With r2SCAN meta-GGA, we obtain for the (11-20) facet of rhombohedral TiNa2TeO6 in No. 148 (5.4 Å film) a surface formation energy of 0.93 J m-2. With r2SCAN meta-GGA, we obtain for tetragonal BeNa2SnSe4 (beryllium sodium tin selenide) in No. 121 a conduction-band effective mass of 0.23 m0. Calculations on Pd2PtZn2O8 in C2/m with HSE06 hybrid DFT yield a calculated E_gap of 2.48 eV. Calculations on tetragonal Hf-Ti-Nb-Sn compound HfTiNbSn in No. 99 with r2SCAN meta-GGA yield an a-axis length of 3.516 Å, a unit cell dimension c of 6.314 Å, a calculated density of 9.321 g/cc, a mean nearest-neighbour distance of 2.904 Å and a closest atom–atom distance of 2.874 Å. With r2SCAN meta-GGA, we obtain for monoclinic ordered Ba1.5Sr1.25Ca0.25Mg in No. 12 an electronic density of states near the Fermi level (within about 0.4 eV) of 1.175 states/eV per atom and an E_mix (ref. Ba3Sr3Mg2 and Ba3Ca3Mg2, both Immm) of 2.607 meV per atom. With HSE06 hybrid DFT, we obtain for the (11-20) facet of trigonal ordered Mg0.5Hg0.25Zn0.25S in No. 156 (9.9 Å film) an E_vac − E_CBM of 3.67 eV. Calculations on Se substituting for As in FrK2As in Fm-3m (1 in 8) with HSE06 hybrid DFT (remark: doubtful) yield an energy of substitution of -0.90 eV. Calculations on the (010) surface of Al5P4Sb in Cm (4.0 Å film) with HSE06 hybrid DFT yield a mean nearest-neighbour distance of 2.320 Å, a distance between the top and bottom atomic planes of the slab of 3.350 Å and a closest atom–atom distance of 2.283 Å. Calculations on Ba3Zn2Sn2Pb2 in Cm with DFT (PBEsol) yield a volume of 32.4 A^3/atom. Calculations on neutral aluminum on the gallium site (site 4 of 4) in monoclinic Ga4Al3N7 (gallium aluminum nitride) in No. 8 (28-atom cell, from the pure elements) with PBEsol+D3(BJ) (remark: doubtful: it includes the strain energy of another functional's geometry) yield a ΔE_f of -1.69 eV. Calculations on hexagonal CaNbB4 (calcium niobium boride) in No. 191 with DFT (PBEsol) yield an E_form of -0.59 eV atom⁻¹. With HSE12, we obtain for the (100) facet of tetragonal ordered Zr0.5Ti0.5O2 in No. 113 (9.4 Å film) an ionization potential (IP) of 8.90 eV. Calculations on a neutral In interstitial in SrInBi2 in P4/mmm (32-atom cell, from the pure elements) with GAM (remark: doubtful: it includes the strain energy of another functional's geometry) yield a ΔE_f of 2.47 eV. Calculations on gold on the palladium site (next to 4 Ag, 2 Nb and 6 Pd) in tetragonal Nb-Pd-Ag compound NbPd5Ag2 in No. 139 (1 in 20) with PET-MAD-S 1.6 (machine-learned potential) yield an energy of substitution of 0.31 eV. Calculations on the (010) facet of orthorhombic CsC (cesium carbide) in No. 62 (7.4 Å film) with r2SCAN meta-GGA (remark: doubtful: the cells may differ in a second way, such as a distortion that only some of them made, so their differences needn't come from the stated change) yield an E_vac − E_CBM of 0.49 eV. Calculations on trigonal Ag-Cu-Al compound Ag2Cu2Al in No. 156 with EAM (force field) yield a C44 of 26.39 GPa and a Hill-averaged Poisson ratio of 0.370. With r2SCAN meta-GGA, we obtain for orthorhombic Al2GaPSb2 in No. 44 a conduction-band effective mass of 0.20 m0. Calculations on monoclinic Be2Si2NAs3 in No. 5 with evGW@r²SCAN yield an onset of the high-absorption region (α ≥ 10/μm) of 2.933 eV, a spectral reflectance at 589 nm of 29.23 %, a n(589 nm) of 3.354, an imaginary refractive index (589 nm) of 0.036, a n(193 nm) of 2.449 and an imaginary refractive index (193 nm) of 2.750. Calculations on scandium on the yttrium site in M'-yttrium tantalate in No. 13 (1 in 4) with AM05 (remark: doubtful: it includes the strain energy of another functional's geometry) yield an energy of substitution of 0.87 eV. Calculations on cadmium on the zinc site in orthorhombic ZnCaSrPAs in No. 36 (1 in 6) with r2SCAN meta-GGA yield an energy of substitution of 0.25 eV. With HSE06 hybrid DFT, we obtain for the (100) surface of Cs2PbCl2At2 in I4/mmm (8.5 Å film) an ionization potential (IP) of 5.45 eV. With mBEEF, we obtain for tetragonal Au-Ag compound AuAg3 in No. 139 (remark: doubtful) an electronic density of states near the Fermi level (within about 0.4 eV) of 0.258 states/eV per atom. With r2SCAN meta-GGA, we obtain for neutral aluminum on the antimony site (site 2 of 5) in rhombohedral Al5Ga2As2Sb5 in No. 160 (42-atom cell) (remark: doubtful: the moment doesn't fit the electron count, so bands are partly filled on this k-mesh) a M_tot per cell of 0.761 μB and a highest spin moment of any atom of 0.125 μB. Calculations on the (001) surface of Nb2O3 in C2/c (9.2 Å film) with r²SCAN+D3(BJ)-ATM (remark: doubtful: it includes the strain energy of another functional's geometry) yield a surface formation energy of 2.11 J m-2. Calculations on a 2D sheet of monoclinic InSe2 (indium selenide) in No. 12 (1 layer) with rVV10 yield an energy of cleavage of 0.40 J m-2. Calculations on monoclinic Ru-Ni-Cu compound RuNi2Cu3 in No. 6 with HSE12s yield a calculated E_gap of 0.00 eV. With r2SCAN meta-GGA, we obtain for tetragonal Co-Ni-Cu compound CoNi2Cu in No. 139 a magnetic moment per atom of 0.82 μ_B/atom. Calculations on iron on the niobium site in cubic Nb-Ir compound NbIr3 in No. 221 (1 in 8) with DFT (PBEsol) yield an electronic density of states near the Fermi level (within about 0.4 eV) of 0.532 states/eV per atom, a spin polarisation near the Fermi level of 6.92 %, a M_tot per cell of 4.152 μB and a highest spin moment of any atom of 3.172 μB. Calculations on a neutral sulfur interstitial in monoclinic ordered Hg0.375Zn0.625S0.125Se0.875 in No. 6 (32-atom cell) with r2SCAN meta-GGA yield a maximum host-atom displacement Δr_max of 1.251 Å. Calculations on the (001) surface of Tl2HgBr4 in C2/m (14.8 Å film) with r2SCAN meta-GGA yield a surface formation energy of 0.07 J m-2. With r²SCAN+SOC, we obtain for the (110) facet of tetragonal Ti-Ru-Ga compound Ti2Ru3Ga in No. 123 (8.6 Å film) a work function Φ of 4.60 eV. Calculations on the (11-20) facet of trigonal K3Cl2I in No. 164 (9.2 Å film) with DFT (PBEsol) yield an ionization potential (IP) of 5.31 eV.